Calculated properties

## Ta(NMe2)5 adsorbed on hydroxylated monoclinic ZrO2(-111), with 4.5 bridging OH per nm², coverage 0.75 per nm², reacted: TaC10H31N5 (with H from the surface, on O)
RPBE-D3//r2SCAN+rVV10 results
remark: not checked against measurements; other products may be lower
energy change on reactive adsorption of the gas-phase molecule (negative if exothermic): -1.97 eV

## SiO₂/Si(110) stack, Si atom (bonded to 1 H at 1.52 Å, 1 O at 1.72 Å and 3 Si at 2.36 to 2.44 Å; bonded to the added H; 0.4 Å into the Si from the interface) at interstitial H (charge -1; 0.1 Å into the Si from the interface) in a stack
r2SCAN ΔSCF on HSE06 geometries results
remark: atoms' shifts narrowly missed their lab check; one small model of the interface; the frozen core made Si's shifts 12% too large in test molecules
Si 2p BE shift (zero at the mean line inside defect-free Si): -0.05 eV

## single Mo adatom on Ta-substituted W(110) (Ta in 1/4 of the top layer)
transition-state theory on r2SCAN+rVV10 results
remark: not checked against measurements; the added element's arrangement is assumed
k_hop per path along the easiest direction (T = 25 °C): 7.6e-12 s⁻¹
k_hop per path along the easiest direction (T = 100 °C): 4.1e-07 s⁻¹
k_hop per path along the easiest direction (T = 250 °C): 0.10 s⁻¹
k_hop per path along the easiest direction (T = 400 °C): 100 s⁻¹

## the gas-phase ion-pair formation e⁻ + ScMe → Sc⁺ + CH3⁻ + e⁻
CCSD(T)//ωB97X-D3(BJ) results
remark: not checked against measurements
thermochemical threshold Eth(0 K): 8.86 eV

## aqueous equilibrium [Zn(H2O)6]²⁺ + C2H4O7P2⁴⁻ ⇌ [Zn(C2H4O7P2)(H2O)3]²⁻ + 3 H2O, ligand, in any protonation state: 1-hydroxyethane-1,1-diphosphonate
ωB97M-V/C-PCM//B3LYP-D4 with no outer waters results
remark: the same calculation in ωB97M-V/SMD missed its lab check
log₁₀ K_bind (25 °C): 43.4

## α-quartz SiO₂ (space group P3₂21), F(O)–S(O) center, charge -1, atom: S with 2 Si at 2.03 to 2.30 Å and 1 O at 2.62 Å, part of the defect
r²SCAN results
ground-state Bader charge of S: -1.35 e

## zinc-blende GaP (space group F-43m), As(Ga), +2 charge state, excluding phonon scattering by free carriers
r2SCAN + T-matrix and Boltzmann transport results
remark: this method missed its lab check on dopants that give free carriers; the defect's scattering is probably a little low
κph (T = 300 K, n_def = 1 × 10¹⁷ cm⁻³): 104 W m-1 K-1
phonon thermal conductivity at room temperature and a defect density of 1 × 10¹⁸ cm⁻³: 103 W m-1 K-1
phonon contribution to the thermal conductivity at room temperature with 1 × 10¹⁹ defects per cm³: 100 W m-1 K-1
κ_latt(300 K) at a defect concentration of 1×10²⁰ cm⁻³: 80.6 W m-1 K-1
300 K lattice thermal conductivity at a defect density of 1E21 cm-3: 41.5 W m-1 K-1

## amorphous In-Ga-Zn-O (In:Ga:Zn = 10:1:1), In atom (bonded to 6 O at 2.06 to 2.43 Å), undefected host, quenched structure no. 1
r2SCAN with semicore states results
remark: such values missed their lab check, which had only other elements; a learned potential made the glass
¹¹⁵In quadrupole coupling C_Q (eQV_zz/h): -197 MHz

## Si(111), with one H on each top Si atom, band of the rock of CH3 bonded to Si (the highest in wavenumber of 3 such; 3 modes per cell) at the reacting site after the step Si-H* + SiMe3(NMe2) → Si-SiMe3* + HNMe2, 1.2 nm² cell
rev-vdW-DF2 results
remark: not checked against measurements; the product may have lower forms
infrared intensity per cell for polarization perpendicular to the surface: 62 km/mol

## polar o-HfO₂ with 18.8% of the cations replaced by Sb and 4.69% of the O sites left vacant as compensation, 0 GPa, one Hf₂₆Sb₆O₆₁ quasirandom supercell, spatially uniform +P to −P switching, cross-plane oxygen motion through Pbcm
GGA-PBEsol results
remark: not checked against measurements
transition-state energy for polarization switching, relative to the initial polar state: 175.7 meV per formula unit
end-point energy difference of the switching path (final minus initial) at fixed dopant arrangement: 53.2 meV per formula unit
Ps = ΔP/2 along the c axis: 73.7 μC cm⁻²

## (In, F)-codoped TiO₂ in the α-PbO₂ structure (1 In_Ti + 1 F_O in 8 f.u.), most stable of the configurations tested, unstressed
DFT-LDA results
remark: the same calculation in r2SCAN+rVV10 missed its lab check; these methods wrongly put other TiO2 phases below rutile; the α-PbO2-type cell's phonons weren't tested
relative energy (rutile = 0): -21.6 meV per formula unit

## MeSO3H adsorbed on Mo(110), with half a layer of O in threefold hollows (2×1), non-dissociative adsorption, θ = 0.89 nm⁻²
r2SCAN+rVV10 results
remark: at best metastable, as a reacted form is lower in r2SCAN+rVV10
total Bader charge summed over the adsorbate atoms, net of nuclear charge: 0.01 e
change in surface work function due to the adsorbate: -0.23 eV